First-principles data

When an O atom (neighbours Zn at 1.90 Å (which has 3 O), Zn at 1.97 Å (4 O), Zn at 2.02 Å (4 O), Zn at 2.05 Å (4 O); 2.74 Å from the defect) at an O vacancy (charge +2; the missing O was bonded to 1 Ga and 3 Zn; nearest metals Zn at 2.3 Å, Zn at 2.5 Å, Zn at 2.6 Å, Ga at 2.8 Å and Zn at 3.2 Å) in amorphous phase of In-Ga-Zn-O with 1:3:6 cation stoichiometry is calculated with r²SCAN with half a core hole (remark: such values missed their lab check; a learned potential made the glass; includes a lasting rearrangement of the glass), the shift of the onset of the O K-edge absorption (relative to the same atom without the defect) is 0.13 eV and the shift of the centroid of the O K-edge absorption (relative to the same atom without the defect) is -0.08 eV.
We ran r²SCAN with a full core hole on an O atom (neighbours Ga at 1.82 Å (which has 5 O), Zn at 1.89 Å (4 O), Zn at 1.99 Å (3 O); 2.48 Å from the defect) at an O vacancy (charge 0; the missing O was bonded to 2 Ga and 2 Zn; nearest metals Zn at 1.6 Å, Ga at 1.6 Å, Zn at 2.2 Å, Ga at 2.3 Å and Ga at 3.2 Å) in amorphous Ga-Zn oxide (Ga:Zn = 5:1) (remark: such values missed their lab check; a learned potential made the glass) and found that its shift of the onset of the O K-edge absorption (relative to the same atom without the defect) is -0.54 eV and its shift of the centroid of the O K-edge absorption (relative to the same atom without the defect) is -0.66 eV.
We ran r²SCAN with half a core hole on an O atom (neighbours Zn at 1.93 Å (which has 4 O), Zn at 1.96 Å (4 O), In at 2.16 Å (6 O), Zn at 2.28 Å (5 O); 3.98 Å from the defect) at an O vacancy (charge 0; the missing O was bonded to 1 In and 3 Zn; nearest metals Zn at 1.5 Å, Zn at 1.7 Å, Zn at 1.8 Å, In at 2.8 Å and In at 2.9 Å) in In-Zn-O in the amorphous phase (In:Zn at. ratio 1:2) (remark: such values missed their lab check; a learned potential made the glass) and found that its shift of the onset of the O K-edge absorption (relative to the same atom without the defect) is -0.25 eV and its shift of the centroid of the O K-edge absorption (relative to the same atom without the defect) is 0.14 eV.
When an O atom (of a hydroxyl; neighbours Zn at 1.98 Å (which has 4 O), Zn at 2.07 Å (5 O), Zn at 2.40 Å (5 O); H at 0.977 Å; 0.98 Å from the defect) at interstitial H (charge +1; as a hydroxyl; nearest metals Zn at 2.4 Å, Zn at 2.5 Å, Zn at 2.6 Å, Zn at 2.8 Å and Zn at 2.8 Å) in Ga-Zn-O in the amorphous phase (Ga:Zn at. ratio 1:5) is calculated with r²SCAN with a full core hole (remark: such values missed their lab check; a learned potential made the glass), the shift of the onset of the O K-edge absorption (relative to the same atom without the defect) is 1.54 eV and the shift of the centroid of the O K-edge absorption (relative to the same atom without the defect) is 0.72 eV.
We ran LAK with a full core hole on r²SCAN geometries on an O atom (neighbours Zn at 1.95 Å (which has 4 O), Ga at 1.97 Å (4 O), Zn at 2.00 Å (4 O), Ga at 2.01 Å (4 O); 2.06 Å from the defect) at an O vacancy (charge +2; the missing O was bonded to 1 Ga and 2 Zn; nearest metals Ga at 1.8 Å, Zn at 2.1 Å, Zn at 2.2 Å, Ga at 3.2 Å and Zn at 3.5 Å) in Ga-Zn-O in the amorphous phase (Ga:Zn at. ratio 1:1) (remark: such values missed their lab check; a learned potential made the glass) and found that its shift of the onset of the O K-edge absorption (relative to the same atom without the defect) is 1.13 eV and its shift of the centroid of the O K-edge absorption (relative to the same atom without the defect) is -0.08 eV.
We ran LAK with a full core hole on r²SCAN geometries on an O atom (of a hydroxyl; neighbours Ga at 2.09 Å (which has 5 O), In at 2.23 Å (5 O), In at 2.35 Å (6 O); H at 1.007 Å; 1.01 Å from the defect) at interstitial H (charge +1; as a hydroxyl; nearest metals Ga at 2.3 Å, In at 2.4 Å, In at 2.6 Å, Ga at 2.7 Å and In at 2.9 Å) in In-Ga-O in the amorphous phase (In:Ga at. ratio 1:2) (remark: such values missed their lab check; a learned potential made the glass) and found that its shift of the onset of the O K-edge absorption (relative to the same atom without the defect) is 1.84 eV and its shift of the centroid of the O K-edge absorption (relative to the same atom without the defect) is 1.29 eV.
We ran LAK with a full core hole on r²SCAN geometries on an O atom (neighbours In at 2.07 Å (which has 5 O), In at 2.07 Å (6 O), In at 2.26 Å (6 O), In at 2.48 Å (6 O); 2.74 Å from the defect) at an O vacancy (charge +2; the missing O was bonded to 1 In and 2 Zn; nearest metals In at 2.2 Å, Zn at 2.3 Å, Zn at 2.5 Å, In at 3.2 Å and In at 3.7 Å) in amorphous In-Zn oxide (In:Zn = 5:1) (remark: such values missed their lab check; a learned potential made the glass) and found that its shift of the onset of the O K-edge absorption (relative to the same atom without the defect) is -0.75 eV and its shift of the centroid of the O K-edge absorption (relative to the same atom without the defect) is -0.11 eV.
We ran r²SCAN with a full core hole on an O atom (of a hydroxyl; neighbours In at 2.15 Å (which has 6 O), In at 2.16 Å (6 O); H at 0.969 Å; 0.97 Å from the defect) at interstitial H (charge +1; as a hydroxyl; nearest metals In at 2.5 Å, In at 2.6 Å, In at 2.8 Å, Ga at 2.9 Å and In at 3.0 Å) in In-Ga-O in the amorphous phase (In:Ga at. ratio 2:1) (remark: such values missed their lab check; a learned potential made the glass; includes a lasting rearrangement of the glass) and found that its shift of the onset of the O K-edge absorption (relative to the same atom without the defect) is 1.06 eV and its shift of the centroid of the O K-edge absorption (relative to the same atom without the defect) is 0.30 eV.
We ran LAK with a full core hole on r²SCAN geometries on an O atom (of a hydroxyl; neighbours Zn at 1.99 Å (which has 4 O), In at 2.27 Å (6 O), In at 2.36 Å (6 O); H at 0.967 Å; 0.97 Å from the defect) at interstitial H (charge +1; as a hydroxyl; nearest metals Zn at 2.4 Å, In at 2.6 Å, In at 2.7 Å, Zn at 2.9 Å and Zn at 3.0 Å) in amorphous phase of In-Ga-Zn-O with 1:1:2 cation stoichiometry (remark: such values missed their lab check; a learned potential made the glass) and found that its shift of the onset of the O K-edge absorption (relative to the same atom without the defect) is 2.03 eV and its shift of the centroid of the O K-edge absorption (relative to the same atom without the defect) is 0.66 eV.
When an O atom (neighbours Ga at 1.89 Å (which has 3 O), Ga at 1.89 Å (4 O), Zn at 1.95 Å (4 O); 3.06 Å from the defect) at an O vacancy (charge 0; the missing O was bonded to 3 Ga; nearest metals Ga at 1.3 Å, Ga at 1.8 Å, Ga at 2.9 Å, Zn at 3.4 Å and Ga at 3.5 Å) in Ga-Zn-O in the amorphous phase (Ga:Zn at. ratio 2:1) is calculated with LAK with a full core hole on r²SCAN geometries (remark: such values missed their lab check; a learned potential made the glass; includes a lasting rearrangement of the glass), the shift of the onset of the O K-edge absorption (relative to the same atom without the defect) is -0.38 eV and the shift of the centroid of the O K-edge absorption (relative to the same atom without the defect) is 0.17 eV.
We ran r²SCAN with half a core hole on an O atom (neighbours Ga at 1.85 Å (which has 4 O), Ga at 1.85 Å (4 O), Ga at 1.97 Å (5 O); 2.5 Å from the defect) at an O vacancy (charge 0; the missing O was bonded to 3 Ga; nearest metals Ga at 1.5 Å, Ga at 2.0 Å, Ga at 2.1 Å, In at 3.5 Å and Ga at 3.7 Å) in In-Ga-O in the amorphous phase (In:Ga at. ratio 1:5) (remark: such values missed their lab check; a learned potential made the glass) and found that its shift of the onset of the O K-edge absorption (relative to the same atom without the defect) is -0.23 eV and its shift of the centroid of the O K-edge absorption (relative to the same atom without the defect) is -0.21 eV.
When a hydroxyl's O at interstitial H (charge +1) in amorphous In-Ga-Zn oxide (In:Ga:Zn = 2:3:1) is calculated with r²SCAN with half a core hole (remark: such values missed their lab check; a learned potential made the glass; some sites aren't minima in HSE06; some sites include a lasting rearrangement of the glass), the shift of the onset of the O K-edge absorption (relative to the same atom without the defect, mean over the 4 sites where it's bonded to 2 Ga) is 1.86 eV, the shift of the onset of the O K-edge absorption (relative to the same atom without the defect, mean over the 3 sites where it's bonded to 2 In and 1 Zn) is 1.96 eV, the shift of the onset of the O K-edge absorption (relative to the same atom without the defect, mean over the 6 sites where it's bonded to 3 In) is 2.22 eV, the shift of the onset of the O K-edge absorption (relative to the same atom without the defect, mean over the 9 sites where it's bonded to 1 In and 1 Ga) is 2.05 eV, the shift of the onset of the O K-edge absorption (relative to the same atom without the defect, mean over the 3 sites where it's bonded to 1 In and 2 Ga) is 2.15 eV and the shift of the onset of the O K-edge absorption (relative to the same atom without the defect, mean over the 4 sites where it's bonded to 1 In, 1 Ga and 1 Zn) is 2.08 eV.
When an O atom (of a hydroxyl; neighbours Zn at 2.04 Å (which has 4 O), Zn at 2.05 Å (4 O), In at 2.14 Å (5 O); H at 0.979 Å; 0.98 Å from the defect) at interstitial H (charge +1; as a hydroxyl; nearest metals In at 2.5 Å, Zn at 2.5 Å, Zn at 2.6 Å, Zn at 2.8 Å and Zn at 2.8 Å) in In-Zn-O in the amorphous phase (In:Zn at. ratio 1:5) is calculated with r²SCAN with a full core hole (remark: such values missed their lab check; a learned potential made the glass; includes a lasting rearrangement of the glass), the shift of the onset of the O K-edge absorption (relative to the same atom without the defect) is 2.07 eV and the shift of the centroid of the O K-edge absorption (relative to the same atom without the defect) is 1.07 eV.
When an O atom (neighbours Zn at 1.99 Å (which has 3 O), Ga at 1.99 Å (5 O), Ga at 2.05 Å (5 O), In at 2.20 Å (6 O); 2.74 Å from the defect) at an O vacancy (charge 0; the missing O was bonded to 1 Ga and 2 Zn; nearest metals Ga at 1.5 Å, Zn at 1.7 Å, Zn at 1.9 Å, Ga at 2.7 Å and Ga at 2.7 Å) in amorphous InGaZnO₄ cooled from the melt at 270 K/ps is calculated with LAK with a full core hole on r²SCAN geometries (remark: such values missed their lab check; a learned potential made the glass; includes a lasting rearrangement of the glass), the shift of the onset of the O K-edge absorption (relative to the same atom without the defect) is 0.22 eV and the shift of the centroid of the O K-edge absorption (relative to the same atom without the defect) is -0.38 eV.
When an O atom (of a hydroxyl; neighbours Ga at 1.98 Å (which has 4 O), Zn at 2.25 Å (5 O), In at 2.29 Å (6 O); H at 0.975 Å; 0.97 Å from the defect) at interstitial H (charge +1; as a hydroxyl; nearest metals Ga at 2.4 Å, Zn at 2.6 Å, Zn at 2.7 Å, In at 2.7 Å and Ga at 3.0 Å) in amorphous In-Ga-Zn oxide (In:Ga:Zn = 2:1:3) is calculated with LAK with a full core hole on r²SCAN geometries (remark: such values missed their lab check; a learned potential made the glass), the shift of the onset of the O K-edge absorption (relative to the same atom without the defect) is 1.45 eV and the shift of the centroid of the O K-edge absorption (relative to the same atom without the defect) is 0.53 eV.
When an O atom (of a hydroxyl; neighbours Zn at 1.91 Å (which has 4 O), Zn at 2.01 Å (4 O), Zn at 2.09 Å (5 O); H at 0.993 Å; 0.99 Å from the defect) at interstitial H (charge +1; as a hydroxyl; nearest metals Ga at 2.3 Å, Zn at 2.4 Å, Zn at 2.4 Å, Ga at 2.7 Å and Zn at 2.7 Å) in amorphous In-Ga-Zn oxide (In:Ga:Zn = 1:3:2) is calculated with r²SCAN with a full core hole (remark: such values missed their lab check; a learned potential made the glass), the shift of the onset of the O K-edge absorption (relative to the same atom without the defect) is 1.55 eV and the shift of the centroid of the O K-edge absorption (relative to the same atom without the defect) is 0.96 eV.
We ran LAK with a full core hole on r²SCAN geometries on an O atom (neighbours Zn at 2.01 Å (which has 4 O), In at 2.03 Å (4 O), In at 2.17 Å (6 O), In at 2.23 Å (6 O); 3.92 Å from the defect) at an O vacancy (charge +2; the missing O was bonded to 3 In and 1 Zn; nearest metals In at 2.3 Å, Zn at 2.4 Å, In at 2.7 Å, In at 2.8 Å and In at 3.0 Å) in In-Zn-O in the amorphous phase (In:Zn at. ratio 2:1) (remark: such values missed their lab check; a learned potential made the glass; includes a lasting rearrangement of the glass) and found that its shift of the onset of the O K-edge absorption (relative to the same atom without the defect) is 0.17 eV and its shift of the centroid of the O K-edge absorption (relative to the same atom without the defect) is 0.02 eV.
We ran r²SCAN with a full core hole on an O atom (neighbours In at 2.01 Å (which has 5 O), In at 2.08 Å (5 O), In at 2.09 Å (5 O); 2.44 Å from the defect) at an O vacancy (charge +2; the missing O was bonded to 3 In; nearest metals In at 2.1 Å, In at 2.2 Å, In at 2.4 Å, In at 2.8 Å and In at 3.3 Å) in In₂O₃ with an amorphous structure (remark: such values missed their lab check; a learned potential made the glass) and found that its shift of the onset of the O K-edge absorption (relative to the same atom without the defect) is 0.02 eV and its shift of the centroid of the O K-edge absorption (relative to the same atom without the defect) is -0.20 eV.
When an O atom (neighbours Zn at 1.97 Å (which has 4 O), In at 2.10 Å (6 O), In at 2.19 Å (4 O), In at 2.42 Å (7 O); 3.58 Å from the defect) at an O vacancy (charge 0; the missing O was bonded to 3 In and 1 Ga; nearest metals In at 1.9 Å, In at 2.1 Å, In at 2.3 Å, Ga at 2.9 Å and Zn at 3.3 Å) in amorphous phase of In-Ga-Zn-O with 3:1:2 cation stoichiometry is calculated with r²SCAN with a full core hole (remark: such values missed their lab check; a learned potential made the glass), the shift of the onset of the O K-edge absorption (relative to the same atom without the defect) is 0.32 eV and the shift of the centroid of the O K-edge absorption (relative to the same atom without the defect) is 0.21 eV.
When the O atom (of those within 4 Å) whose 1s level changes most at an O vacancy (charge 0) in In-Ga-O in the amorphous phase (In:Ga at. ratio 3:1) is calculated with LAK with a full core hole on r²SCAN geometries (remark: such values missed their lab check; a learned potential made the glass; some sites may ionize in a larger cell; some sites aren't minima in HSE06; some sites include a lasting rearrangement of the glass), the shift of the onset of the O K-edge absorption (relative to the same atom without the defect, mean over the 10 sites where it's bonded to 2 In and 1 Ga) is -0.32 eV, the shift of the onset of the O K-edge absorption (relative to the same atom without the defect, mean over the 3 sites where it's bonded to 2 In and 2 Ga) is -0.54 eV, the shift of the onset of the O K-edge absorption (relative to the same atom without the defect, mean over the 3 sites where it's bonded to 3 In and 1 Ga) is -0.08 eV, the shift of the onset of the O K-edge absorption (relative to the same atom without the defect, mean over the 5 sites where it's bonded to 4 In) is -0.43 eV and the shift of the onset of the O K-edge absorption (relative to the same atom without the defect, mean over the 3 sites where it's bonded to 1 In and 2 Ga) is -0.13 eV.
We ran LAK with a full core hole on r²SCAN geometries on an O atom (neighbours Ga at 1.86 Å (which has 3 O), Zn at 1.96 Å (4 O), Zn at 2.02 Å (5 O), Zn at 2.03 Å (5 O); 2.9 Å from the defect) at an O vacancy (charge 0; the missing O was bonded to 1 In, 1 Ga and 2 Zn; nearest metals Ga at 1.4 Å, Zn at 1.6 Å, Zn at 1.7 Å, In at 2.7 Å and Zn at 3.3 Å) in amorphous phase of In-Ga-Zn-O with 5:1:6 cation stoichiometry (remark: such values missed their lab check; a learned potential made the glass) and found that its shift of the onset of the O K-edge absorption (relative to the same atom without the defect) is -0.50 eV and its shift of the centroid of the O K-edge absorption (relative to the same atom without the defect) is 0.12 eV.